Computed values

| crystal | space group | system | functional | remark | result | experiment |
|---|---|---|---|---|---|---|
| CHFI2 → CHI2 + F (gas phase) | - | - | B2GP-PLYP-D3(BJ)//ωB97X-D3(BJ) | not checked against measurements | dissociation energy at 0 K 4.35 eV | - |
| alpha-quartz O2Si | P3221, no. 154 | O self-interstitial, total magnetic moment 1 μB for q = +1 and 0 μB for q = 0, metastable configuration at q = +1 | DD-r2SCAN + one-dimensional multiphonon theory with HSE06 coupling | such values missed their lab check badly, and real capture can be far faster | hole trapping cross-section at room temperature, direct multiphonon mechanism, trap charge 0 before capture 8.4e-17 cm² | - |
| adsorbed HfF4 on a-Si2N2O with coverages of 1.7 nm⁻² NH2, 3.4 nm⁻² OH and 3.4 nm⁻² NH | - | adsorbed without dissociation, 0.85/nm² | r2SCAN+rVV10 | one small patch, and a learned potential made the glass; the surface is metastable, as it has a lower form | d_min(Hf_ads-N_surf) 2.41 Å; smallest H-acceptor separation among surface-donated O-H···F hydrogen bonds 1.80 Å; maximum change in Hf–F bond length upon adsorption 0.096 Å | - |
| clean Ir(111) | - | MoOCl4 adsorbed, in-plane cell area 1.02 nm² | transition-state theory on r2SCAN+rVV10 | a lower, reacted state exists; the adsorbed molecule has a nearly broken bond | Arrhenius Ea for molecular desorption at 250 °C 3.34 eV; log10 of the desorption prefactor of the molecularly adsorbed species in s⁻¹ at 250 °C 18.0; log10 of the first-order rate constant for molecular desorption in s⁻¹ at 150 °C -21.8; log10 of the first-order rate constant for molecular desorption in s⁻¹ at 250 °C -14.2; log10 of the first-order rate constant for molecular desorption in s⁻¹ at 350 °C -9.0; log10 of the first-order rate constant for molecular desorption in s⁻¹ at 450 °C -5.3 | - |
| SbCl(g) + e⁻ → Sb⁻(g) + Cl(g) | - | - | PBE0-D3(BJ)//ωB97X-D3(BJ) | not checked against measurements | thermodynamic threshold (T = 0 K) 2.13 eV | - |
| N-for-O substitution in amorphous In-Zn oxide with 1 In to every 5 Zn | - | site: O, original first shell: 3 Zn at 1.96/1.98/2.00 Å + 1 In at 2.23 Å | HSE06 hybrid DFT | a learned potential made the glass; not checked against measurements, and a related check on crystals missed; one site in one model | O-vacancy filling reaction energy vs. ½N2 (q_empty = 0, q_filled = -1, EF at CBM, favorable below zero) 0.52 eV; O-vacancy filling reaction energy vs. ½N2 (q_empty = +2, q_filled = -1, EF at CBM, favorable below zero) 0.33 eV | - |
| amorphous ternary oxide containing indium and zinc in a mole ratio of 1 to 2 | - | O atom (bonded to 1 In and 3 Zn at 1.95 to 2.13 Å), defect-free quenched configuration #1 | HSE06 on r2SCAN geometries | such values missed their lab check; a learned potential made the glass | ¹⁷O quadrupole coupling C_Q (eQV_zz/h) 2.17 MHz | - |
| cubic Ni2SnTi | Fm-3m, no. 225 | r2SCAN-relaxed structure | r2SCAN+SOC + Boltzmann transport with a constant mean free path | the same calculation in r2SCAN missed its lab check; the lattice has imaginary phonons at 295 K in one or more functionals | low-field ordinary Hall constant at 295 K (positive if hole-like) 3.01 ×10⁻¹⁰ m³/C | - |
| InF3(01-12) | - | reaction In(HCOO)2* + F* → In vacancy + InF(HCOO)2(g) at a top In atom (originally bonded to 6 F), 1.17 nm² slab cell | HSE06-D3(BJ)//r2SCAN+rVV10 | not checked against measurements; a state may be metastable | desorption energy (E_des) of the etch product 4.57 eV | - |
| perovskite AlCTi3 | - | - | r2SCAN meta-GGA | the lattice has imaginary phonons at 295 K in one or more functionals | lattice constant a 4.167 Å | a = 4.16 Å (perovskite) |
| single N-for-Al substitution in the surface plane of NiAl(110) with mixed Al/Ni termination | - | nitrogen relaxes away from the ideal site | BEEF-vdW on rescaled rev-vdW-DF2 geometries | the same calculation in rev-vdW-DF2 missed its lab check on pure metals | energy change on replacing one aluminum atom with nitrogen drawn from gaseous NH3 less 3/2 H2, the removed atom going to solid aluminum 2.87 eV; energy change on moving the impurity to this site from an equivalent site 4.2 Å below the surface -1.57 eV | - |
| Cl⁻ formation from gaseous Si(SiCl3)Cl by electron-induced ion-pair dissociation, leaving a rearranged Si(SiCl3)⁺ fragment | - | - | PBE0-D3(BJ)//ωB97X-D3(BJ) | not checked against measurements | thermodynamic threshold (T = 0 K) 8.06 eV | - |
| cubic In2O3 | - | Pd dopant on an In site, indium site of S6 point symmetry, charge q = +1, scattering from mobile carriers omitted, [defect] = 1 × 10²⁶ m⁻³ | PBEsol (partly with r2SCAN force constants) + T-matrix and Boltzmann transport | the same calculation in r2SCAN missed its lab check on dopants that give free carriers; the defect's scattering is probably a little low | loss of lattice thermal conductivity (LTC) at room temperature 5.4 %; added lattice thermal resistivity Δ(1/κL) at room temperature 4.4 m K/kW | - |
| N2H4 adsorbed on the Rh (111) facet | - | - | RPBE//rev-vdW-DF2 | the same calculation in rev-vdW-DF2 missed its lab check on binding energies | ΔG of adsorption at 200 °C and a pressure of 10 Pa, harmonic adsorbate model 0.68 eV; ΔG of adsorption at 300 °C and a pressure of 10 Pa, harmonic adsorbate model 0.93 eV; ΔG of adsorption at 400 °C and a pressure of 10 Pa, harmonic adsorbate model 1.18 eV | - |
| wurtzite CoO(0001) with 5.7 bridging OH per nm² (a model of native cobalt oxide) | - | reaction C5H7O2* + H2 → Hacac + H* at a full inhibitor layer of acetylacetone (enol) (bound by Hacac + OH* → C5H7O2* + H2O; 2.8 per nm²), in-plane cell area 1.40 nm² | HSE06-D3(BJ)//r2SCAN+rVV10 | r2SCAN+rVV10 missed its lab check on layers' densities and losses | reaction energy from the separated reactants to the adsorbed products 1.09 eV; reaction energy including product desorption, relative to the separated reactants 1.77 eV; overall energy change from isolated reactants to isolated products (with annealing of the surface) 1.68 eV; byproduct desorption energy, E_des 0.69 eV | - |
| HfO2 | Pca21 | vacancy of O next to a vacancy of O, charge +1, spin 1/2, on the O site with 3 Hf at a mean 2.10 Å and the O site with 4 Hf at a mean 2.18 Å, about C1 symmetry, nucleus: Hf with 6 O at 2.04 to 2.22 Å, 6.5 Å from the atom with the most spin | DD-PBE0 on HSE06 geometries | hardly checked against measurements for such a metal; the electron may be partly the host's own; the orbital term is left out, and may be large; the isotropic part lacks core polarization | isotropic component of the ¹⁷⁷Hf hyperfine tensor 47.4 MHz; ¹⁷⁷Hf anisotropic hyperfine parameter b (A∥ = a + 2b) 5.39 MHz | - |